First-principles data

HfPtS2Te2 in Pm, sheet, 2 layers | rev-vdW-DF2 | density of states within about 0.2 eV of the Fermi level: 0.257 states/eV per atom
WGe2 (tungsten digermanide) in I4/mmm, tetragonal, (110) surface plane, film thickness 7.0 Å | DFT-PBEsol | density of states within about 0.2 eV of the Fermi level: 0.627 states/eV per atom